Simulation summary

RPBE + defect scattering theory gives hafnium disilicide (HfSi2) (Cmcm, orthorhombic) (remark: not checked against measurements) an off-stoichiometry residual resistivity coefficient per at.% Si excess, for Si-rich material with V_Hf vacancies at low defect concentration of 51.1 μΩ·cm. RPBE + defect scattering theory gives rhodium silicide (RhSi) (Pnma, orthorhombic) (remark: not checked against measurements; this defect holds the excess only above a site fraction of about 2e-10 at 400 °C; only the initial slope, as a whole at.% may add far less) a residual resistivity per at.% excess Si in the dilute limit, with Si_Rh antisite defects of 170 μΩ·cm. RPBE + defect scattering theory predicts that titanium monosilicide (TiSi) (Pnma, orthorhombic) (remark: not checked against measurements; this defect holds the excess only below a site fraction of about 2e-07 at 400 °C; only the initial slope, as a whole at.% may add far less) has an off-stoichiometry residual resistivity coefficient per at.% Si excess, for Si-rich material with V_Ti vacancies at low defect concentration of 218 μΩ·cm. PBEsol + defect scattering theory predicts that palladium silicide (Pd2Si) (P-62m, hexagonal) (remark: not checked against measurements; the crystal distorts easily, so it may depend on the cell; a host atom left its site as it relaxed; may depend on the cell's size; may not be converged with the cell's size) has a specific residual resistivity of excess Si present as Si_i, per at.% at low concentration of 60.9 μΩ·cm.